DFT results

r²SCAN+SOC gives a (11-20) slab of SrCaAu<sub>2</sub>Zn<sub>2</sub> (space group P-3m1) (11.3 Å film) an electronic DOS in a window of about ±0.2 eV centered on the Fermi energy of 0.522 states/eV per atom. hybrid DFT (HSE06) predicts that a (0 1 0) slab of La<sub>3</sub>Al<sub>2</sub>Sn<sub>2</sub> (space group Immm) (9.1 Å film) has an electronic DOS in a window of about ±0.2 eV centered on the Fermi energy of 0.666 states/eV per atom. DFT (PBEsol) gives a (0 1 0) slab of RhPtGe<sub>2</sub> (space group Pmn2<sub>1</sub>) (5.5 Å film) an electronic DOS in a window of about ±0.2 eV centered on the Fermi energy of 0.655 states/eV per atom. r²SCAN+D3(BJ) predicts that a (0 1 0) slab of Ca<sub>3</sub>Zn<sub>2</sub>Ge<sub>4</sub> (space group C2/m) (8.4 Å film) has an electronic DOS in a window of about ±0.2 eV centered on the Fermi energy of 0.329 states/eV per atom. HSEsol predicts that a (1 1 0) slab of Ta<sub>3</sub>VW<sub>4</sub> (space group P4/mmm) (11.2 Å film) (remark: doubtful) has an electronic DOS in a window of about ±0.2 eV centered on the Fermi energy of 0.692 states/eV per atom. DFT (r2SCAN) predicts that a (11-20) slab of Gd<sub>2</sub>CCl (space group R-3m) (7.3 Å film) has an electronic DOS in a window of about ±0.2 eV centered on the Fermi energy of 0.221 states/eV per atom, a spin polarization ratio near the Fermi energy of 92.89 % and a maximum site-projected spin moment of 7.118 μ_B. WC predicts that a (0001) slab of Pt<sub>7</sub>Pd<sub>2</sub> (space group P-31m) (13.5 Å film) has an electronic DOS in a window of about ±0.2 eV centered on the Fermi energy of 2.098 states/eV per atom. DFT (r2SCAN) predicts that Ti<sub>4</sub>InC<sub>2</sub>P (space group P-6m2) has an electronic DOS in a window of about ±0.2 eV centered on the Fermi energy of 0.476 states/eV per atom. hybrid DFT (HSE06) gives a (1 0 0) slab of AuIn<sub>8</sub> (space group I4/mmm) (9.8 Å film) an electronic DOS in a window of about ±0.2 eV centered on the Fermi energy of 0.319 states/eV per atom. DFT (PBEsol) gives Y<sub>3</sub>IrAu<sub>2</sub>In<sub>3</sub> (space group P-62m) an electronic DOS in a window of about ±0.2 eV centered on the Fermi energy of 0.670 states/eV per atom, a G<sub>H</sub> of 41.09 GPa, a Young's modulus (Voigt–Reuss–Hill average) of 108.8 GPa, a C<sub>11</sub> of 163.8 GPa, a C<sub>12</sub> of 72.15 GPa and a C<sub>13</sub> of 88.16 GPa. DFT (PBEsol) predicts that ScNi<sub>5</sub>Al<sub>4</sub> (space group P4/mmm) has an electronic DOS in a window of about ±0.2 eV centered on the Fermi energy of 0.490 states/eV per atom, a G<sub>H</sub> of 61.41 GPa, a Young's modulus (Voigt–Reuss–Hill average) of 163.1 GPa, a C<sub>11</sub> of 185.8 GPa, a C<sub>12</sub> of 139.4 GPa and a C<sub>13</sub> of 139.1 GPa. DFT-LDA gives a (10-11) film of Co2PdNi2 (about 9 Å thick (on the ordered crystal's own axes)) an electronic DOS in a window of about ±0.2 eV centered on the Fermi energy of 1.399 states/eV per atom, a spin polarization ratio near the Fermi energy of -67.20 % and a maximum site-projected spin moment of 1.829 μ_B. hybrid DFT (HSE06) predicts that Y3NiIn3Sn2 (space group P-62m) has an electronic DOS in a window of about ±0.2 eV centered on the Fermi energy of 0.407 states/eV per atom. hybrid DFT (HSE06) gives a (1 0 0) slab of Nb<sub>7</sub>Ru (space group I4/mmm) (9.1 Å film) an electronic DOS in a window of about ±0.2 eV centered on the Fermi energy of 0.743 states/eV per atom. DFT-LDA predicts that a (1 0 0) slab of TaWMo (space group I4mm) (12.7 Å film) has an electronic DOS in a window of about ±0.2 eV centered on the Fermi energy of 0.821 states/eV per atom. DFT-LDA gives U2PtC2 (space group I4/mmm) an electronic DOS in a window of about ±0.2 eV centered on the Fermi energy of 1.835 states/eV per atom, a spin polarization ratio near the Fermi energy of 58.98 % and a maximum site-projected spin moment of 0.789 μ_B. r²SCAN+D3(BJ) gives a (1 1 1) slab of La<sub>6</sub>CSb<sub>2</sub> (space group Fm-3m) (5.8 Å film) an electronic DOS in a window of about ±0.2 eV centered on the Fermi energy of 1.640 states/eV per atom. DFT (PBEsol) gives a (001) film of Al (about 12 Å thick, with Ni for the outermost Al) an electronic DOS in a window of about ±0.2 eV centered on the Fermi energy of 0.565 states/eV per atom. DFT (r2SCAN) predicts that Nb<sub>2</sub>MoCo (space group P4/mmm) has an electronic DOS in a window of about ±0.2 eV centered on the Fermi energy of 0.543 states/eV per atom, an avg. Fermi velocity v<sub>F</sub> of 4.122 10⁵ m/s, a spin polarization ratio near the Fermi energy of 51.49 % and a maximum site-projected spin moment of 1.520 μ_B. optB88-vdW predicts that TaPd3 (space group Pmmn) has an electronic DOS in a window of about ±0.2 eV centered on the Fermi energy of 0.520 states/eV per atom. DFT (r2SCAN) gives a (11-20) slab of Sc<sub>2</sub>PBi (space group R3m) (5.6 Å film) an electronic DOS in a window of about ±0.2 eV centered on the Fermi energy of 0.696 states/eV per atom. hybrid DFT (HSE06) predicts that a (1 0 1) slab of CaMnSb<sub>2</sub> (space group P4/nmm) (11.9 Å film) (remark: not the ground state) has an electronic DOS in a window of about ±0.2 eV centered on the Fermi energy of 0.293 states/eV per atom, a spin polarization ratio near the Fermi energy of -2.26 % and a maximum site-projected spin moment of 4.221 μ_B. hybrid DFT (HSE06) gives the (0001) surface of CoAl3 (space group P63/mmc) (15.0 Å film) an electronic DOS in a window of about ±0.2 eV centered on the Fermi energy of 0.420 states/eV per atom. hybrid DFT (HSE06) gives a (1 0 0) slab of LaIrGe<sub>2</sub>Si (space group I4mm) (4.4 Å film) an electronic DOS in a window of about ±0.2 eV centered on the Fermi energy of 0.547 states/eV per atom. DFT (PBEsol) predicts that Sr4Zn (space group I4/m) has an electronic DOS in a window of about ±0.2 eV centered on the Fermi energy of 1.219 states/eV per atom. DFT (PBEsol) gives a (11-20) slab of Zr<sub>4</sub>GaPN<sub>2</sub> (space group P-6m2) (5.0 Å film) an electronic DOS in a window of about ±0.2 eV centered on the Fermi energy of 0.423 states/eV per atom. hybrid DFT (HSE06) gives a (110) thin film of Ru<sub>3</sub>PtGeSi<sub>3</sub> (about 11 Å thick, with Pb for the outermost Si) (remark: doubtful) an electronic DOS in a window of about ±0.2 eV centered on the Fermi energy of 0.285 states/eV per atom. HSE06+D3(BJ) gives a 2D sheet of TaWS<sub>2</sub>Se<sub>2</sub> (space group Cm) (2 layers) an electronic DOS in a window of about ±0.2 eV centered on the Fermi energy of 0.318 states/eV per atom. hybrid DFT (HSE06) gives BaIr<sub>2</sub>B<sub>2</sub> (space group I4/mmm) an electronic DOS in a window of about ±0.2 eV centered on the Fermi energy of 0.161 states/eV per atom. hybrid DFT (HSE06) gives the (11-20) surface of CoPd4Ni3 (space group P3m1) (6.6 Å film) an electronic DOS in a window of about ±0.2 eV centered on the Fermi energy of 0.291 states/eV per atom, a spin polarization ratio near the Fermi energy of -40.74 % and a maximum site-projected spin moment of 2.284 μ_B. MS1 predicts that ThRuSi<sub>3</sub> (space group I4mm) has an electronic DOS in a window of about ±0.2 eV centered on the Fermi energy of 0.356 states/eV per atom. DFT (r2SCAN) predicts that a (0 0 1) slab of CrPd<sub>4</sub> (space group I4/m) (7.7 Å film) (remark: not the ground state) has an electronic DOS in a window of about ±0.2 eV centered on the Fermi energy of 1.065 states/eV per atom, a spin polarization ratio near the Fermi energy of 64.04 % and a maximum site-projected spin moment of 3.779 μ_B.